compound & space group & functional & result \\
\hline
CsCO$_3$ & P2$_1$/c, #14 & DFT-r2SCAN & mean Bader basin volume (Cs) 35.1 Å³; mean Bader basin volume (C) 3.7 Å³; mean Bader basin volume (O) 16.6 Å³ \\
La$_6$Ge$_2$SiTe$_3$ & C2/m, #12 & r2SCAN+rVV10 & mean Bader basin volume (La) 24.3 Å³; mean Bader basin volume (Ge) 37.9 Å³; mean Bader basin volume (Si) 37.8 Å³; mean Bader basin volume (Te) 43.6 Å³ \\
Cd$_2$GeS$_4$ & I$\bar{4}$2m, #121 & r2SCAN+rVV10 & mean Bader basin volume (Cd) 20.1 Å³; mean Bader basin volume (Ge) 12.9 Å³; mean Bader basin volume (S) 30.0 Å³ \\
La$_2$MgAlSe$_5$ & Cmc2$_1$, #36 & r2SCAN+rVV10 & mean Bader basin volume (La) 22.5 Å³; mean Bader basin volume (Mg) 6.1 Å³; mean Bader basin volume (Al) 6.0 Å³; mean Bader basin volume (Se) 32.7 Å³ \\
RbLiHfF$_6$ & P$\bar{3}$1c, #163 & DFT-r2SCAN & mean Bader basin volume (Rb) 27.2 Å³; mean Bader basin volume (Li) 3.0 Å³; mean Bader basin volume (Hf) 9.8 Å³; mean Bader basin volume (F) 17.0 Å³ \\
EuMgGe & Pnma & DFT-r2SCAN & mean Bader basin volume (Eu) 22.4 Å³; mean Bader basin volume (Mg) 8.1 Å³; mean Bader basin volume (Ge) 42.4 Å³ \\
Cr(PO4)F & P-1 & r2SCAN+U & mean Bader basin volume (Cr) 6.7 Å³; mean Bader basin volume (P) 2.7 Å³; mean Bader basin volume (O) 14.7 Å³; mean Bader basin volume (F) 12.7 Å³ \\
SrNi$_2$(PO$_4$)$_2$·2H$_2$O & C2/m, #12 & r2SCAN+U & mean Bader basin volume (Sr) 17.1 Å³; mean Bader basin volume (Ni) 8.6 Å³; mean Bader basin volume (H) 1.4 Å³; mean Bader basin volume (P) 2.8 Å³; mean Bader basin volume (O) 13.5 Å³ \\
Cs$_2$Sr$_2$BiAs & P4mm, #99 & r2SCAN+rVV10 & mean Bader basin volume (Cs) 45.8 Å³; mean Bader basin volume (Sr) 23.2 Å³; mean Bader basin volume (Bi) 68.8 Å³; mean Bader basin volume (As) 58.9 Å³ \\
Mg$_5$Ga$_4$ & C2/m, #12 & DFT-r2SCAN & mean Bader basin volume (Mg) 7.6 Å³; mean Bader basin volume (Ga) 35.5 Å³ \\
KAg$_2$AsO$_4$ & I$\bar{4}$2m, #121 & DFT-r2SCAN & mean Bader basin volume (K) 17.9 Å³; mean Bader basin volume (Ag) 19.8 Å³; mean Bader basin volume (As) 7.8 Å³; mean Bader basin volume (O) 14.2 Å³ \\
caesium periodate & Pnma, #62 & DFT-r2SCAN & mean Bader basin volume (Cs) 35.8 Å³; mean Bader basin volume (I) 13.3 Å³; mean Bader basin volume (O) 19.4 Å³ \\
K4CdPd3O8 & C2/m & DFT-r2SCAN & mean Bader basin volume (K) 17.4 Å³; mean Bader basin volume (Cd) 15.7 Å³; mean Bader basin volume (Pd) 13.4 Å³; mean Bader basin volume (O) 12.3 Å³ \\
ordered Mg$_{0.5}$Zn$_{0.5}$Se & Pna2$_1$, #33 & r2SCAN+rVV10 & mean Bader basin volume (Mg) 6.8 Å³; mean Bader basin volume (Zn) 14.6 Å³; mean Bader basin volume (Se) 37.8 Å³ \\
Mn3Fe2 & P4132 & DFT-r2SCAN & mean Bader basin volume (Mn) 13.1 Å³; mean Bader basin volume (Fe) 13.2 Å³ \\
Bi$_2$NiRhO$_8$ & P2/m, #10 & r2SCAN+U & mean Bader basin volume (Bi) 13.0 Å³; mean Bader basin volume (Ni) 9.0 Å³; mean Bader basin volume (Rh) 11.0 Å³; mean Bader basin volume (O) 12.3 Å³ \\
tetragonal cobalt(II) selenide & P4/nmm, #129 & r2SCAN+rVV10 & mean Bader basin volume (Co) 11.8 Å³; mean Bader basin volume (Se) 24.9 Å³ \\
bromine monofluoride & P2$_1$2$_1$2$_1$, #19 & r2SCAN+rVV10 & mean Bader basin volume (Br) 28.1 Å³; mean Bader basin volume (F) 15.4 Å³ \\
Li3MnCr2Se6 & C2/m & DFT-r2SCAN & mean Bader basin volume (Li) 3.8 Å³; mean Bader basin volume (Mn) 11.2 Å³; mean Bader basin volume (Cr) 10.7 Å³; mean Bader basin volume (Se) 30.1 Å³ \\
CaFeV(P$_2$O$_7$)$_2$ & P1, #1 & r2SCAN+U & mean Bader basin volume (Ca) 12.9 Å³; mean Bader basin volume (Fe) 7.6 Å³; mean Bader basin volume (V) 7.9 Å³; mean Bader basin volume (P) 2.8 Å³; mean Bader basin volume (O) 15.5 Å³ \\
AgAl8 & I4/mmm & DFT-r2SCAN & mean Bader basin volume (Ag) 21.9 Å³; mean Bader basin volume (Al) 15.4 Å³ \\
titanium monosulfide & P$\bar{6}$m2, #187 & DFT-r2SCAN & mean Bader basin volume (Ti) 10.7 Å³; mean Bader basin volume (S) 18.9 Å³ \\
ScFe$_4$Ge$_2$ & P4$_2$/mnm, #136 & DFT-r2SCAN & mean Bader basin volume (Sc) 11.3 Å³; mean Bader basin volume (Fe) 12.6 Å³; mean Bader basin volume (Ge) 18.8 Å³ \\
sodium ferrate & Cmcm, #63 & r2SCAN+U & mean Bader basin volume (Na) 8.6 Å³; mean Bader basin volume (Fe) 7.6 Å³; mean Bader basin volume (O) 17.2 Å³ \\